Computed values

* half-Heusler LiCdSb (110): r²SCAN+rVV10 ionization potential (IP) 4.19 eV